Calculated properties

DFT (PBE) gives the neutral Ge vacancy (site 3 of 3) in ordered Ge0.25Si0.75 in P1 (24 atoms per supercell) a computed gap between filled and empty levels of 0.000 eV.

PBE+D3 predicts that Si-site Ga in SiC (silicon carbide) in R-3m (doped with 12.5% gallium) has a computed gap between filled and empty levels of 0.000 eV.

HSE06@PBE predicts that the neutral Hf vacancy in HfSiO4 (hafnium silicate) in F-43m (24 atoms per supercell) has a computed gap between filled and empty levels of 3.008 eV, a net spin moment of the cell of 4 μB and a largest spin moment on one atom of 0.482 μB.

DFT (PBE) gives Na-site Ag in NaFeO2 (sodium ferrite) in C2/m (1 of 8 replaced) a computed gap between filled and empty levels of 0.020 eV.

DFT (PBEsol) predicts that Ga-site Pb (site 4 of 8) in ordered GaAs0.875Sb0.125 in Cm (1 of 24 replaced) has a computed gap between filled and empty levels of 0.000 eV.

DFT-LDA predicts that N-site C in MgGeN2 (magnesium germanium nitride) in R-3m (1 of 14 replaced) (remark: doubtful) has a computed gap between filled and empty levels of 0.038 eV.

PBE+D3(BJ) gives the neutral Te vacancy (next to 3 Bi) in MnBi2Te4 in R-3m (28 atoms per supercell) a computed gap between filled and empty levels of 0.043 eV.

HSE06 hybrid DFT predicts that a neutral Ni vacancy in half-Heusler ScNiSb in F-43m (24-atom cell) has a computed gap between filled and empty levels of 0.077 eV.

B3LYP predicts that the neutral Si vacancy (site 3 of 5) in GeSi5C6 in P3m1 (48 atoms per supercell) has a computed gap between filled and empty levels of 1.358 eV.

DFT (PBE) gives the neutral As vacancy in Al3AsSb2 in P-4m2 (24 atoms per supercell) a computed gap between filled and empty levels of 0.000 eV.

PBE+D4 predicts that In2Ga2As3Sb in Pm has a computed gap between filled and empty levels of 0.000 eV.

PBE0@PBE predicts that F substituting for O (site 2 of 3) in Li2PdP2O7 in Imma (1 in 14) has a computed gap between filled and empty levels of 2.112 eV, a net spin moment of the cell of 1 μB and a largest spin moment on one atom of 0.698 μB.

r²SCAN+rVV10 gives SnSi5Ge6 in P3m1 a computed gap between filled and empty levels of 0.000 eV.

DFT-LDA gives F-site O in RhF3 (rhodium trifluoride) in R-3c (doped with 16.7% oxygen) a computed gap between filled and empty levels of 0.000 eV.

HSE06 hybrid DFT gives Se-site As in ordered CdS0.5Se0.5 in P3m1 (1 of 9 replaced) (remark: doubtful: the step to a band edge, which was taken from another method's bands, may not hold here) a computed gap between filled and empty levels of 0.364 eV.

GFN1-xTB (tight binding) gives Ge2Si in Imma a computed gap between filled and empty levels of 0.171 eV.